Computed values

Task: estimate the r²SCAN with HSE06's shift result for amorphous germanium-tellurium-selenium (25 at.% Ge, 37 at.% Te and 38 at.% Se) (remark: a learned potential made the glass; this method failed a lab check: Tauc gap, between like materials).
Answer: calculated E_Tauc 1.01 eV

Q: What does r²SCAN+rVV10 give for amorphous germanium-silicon-antimony-tellurium (24 at.% Ge, 18 at.% Si, 26 at.% Sb and 32 at.% Te) (remark: a learned potential made the glass)?
A: The density is 5.221 g/cc, the Young's modulus (Y) is 35.0 GPa, the average CN is 3.15, the average bond length is 2.641 Å and the ΔEf is 0.0984 eV per atom.

Q: What does r²SCAN give for amorphous tungsten-nickel-phosphorus alloy (50 at.% W, 32 at.% Ni and 18 at.% P) (remark: a learned potential made the glass)?
A: The density is 14.19 g/cc, the average CN is 11.8, the average bond length is 2.667 Å and the ΔEf is 0.0148 eV per atom.

Task: estimate the r²SCAN result for a-Ni5TaB4 (remark: a learned potential made the glass).
Answer: density 9.166 g/cc, average CN 11.2, average bond length 2.341 Å and ΔEf -0.210 eV per atom

Q: What does r²SCAN with HSE06's shift give for a-SiB2.125N3.125 (ρ = 3.116 g/cm³) (remark: a learned potential made the glass; this method failed a lab check: refractive index)?
A: The optical constant n at 633 nm is 2.300.

Q: What does r²SCAN with HSE06's shift give for a-Zn-Si-W-In-O (cation ratio Zn:Si:W:In = 45:30:14:11) (remark: a learned potential made the glass)?
A: The calculated E_Tauc is 4.38 eV and the optical constant n at 633 nm is 1.807.

Q: What does r²SCAN give for a-Si0.303C0.47N0.227:H (34 at.% H, ρ = 2.507 g/cm³) (remark: a learned potential made the glass)?
A: The static dielectric constant is 7.09.

Task: estimate the r²SCAN+rVV10 result for amorphous Zn69W20Ge6Ga5 oxide (remark: a learned potential made the glass).
Answer: density 5.815 g/cc, Young's modulus (Y) 66.9 GPa, mean cation coordination number 4.47, average bond length 1.936 Å and ΔEf -1.82 eV per atom

Q: What does r²SCAN with HSE06's shift give for a-Zr-La-O (cation ratio Zr:La = 68:32) (remark: a learned potential made the glass)?
A: The calculated E_Tauc is 5.19 eV and the optical constant n at 633 nm is 2.140.

Task: estimate the r²SCAN with HSE06's shift result for amorphous As50Sb12Te38 (remark: a learned potential made the glass).
Answer: optical constant n at 1550 nm 4.540

Task: estimate the r²SCAN+rVV10 result for a-Bi-Al-Te-O (cation ratio Bi:Al:Te = 66:9:25) (remark: a learned potential made the glass).
Answer: density 7.381 g/cc, Young's modulus (Y) 43.9 GPa, mean cation coordination number 4.77, average bond length 2.184 Å and ΔEf -1.43 eV per atom

Task: estimate the r²SCAN+rVV10 result for amorphous Al/Y-doped SiO2 (13 cation % Al and 8 cation % Y) (remark: a learned potential made the glass).
Answer: density 2.536 g/cc, Young's modulus (Y) 68.4 GPa, mean cation coordination number 4.14, average bond length 1.716 Å and ΔEf -3.05 eV per atom

Task: estimate the r²SCAN result for amorphous Si54Mg26Al20 oxide (remark: a learned potential made the glass).
Answer: formation energy E_f -2.959 eV per atom

Task: estimate the r²SCAN result for amorphous Ca68Zr20La12 (remark: a learned potential made the glass).
Answer: density 2.678 g/cc, average CN 12.2, average bond length 3.775 Å and ΔEf 0.165 eV per atom

Task: estimate the r²SCAN+rVV10 result for amorphous Ge43Sb26Se31 (remark: a learned potential made the glass).
Answer: density 5.284 g/cc, Young's modulus (Y) 37.7 GPa, average CN 3.20, average bond length 2.583 Å and ΔEf -0.000844 eV per atom

Q: What does r²SCAN give for amorphous As28Sb8Te40Se24 (remark: a learned potential made the glass)?
A: The static dielectric constant is 21.8.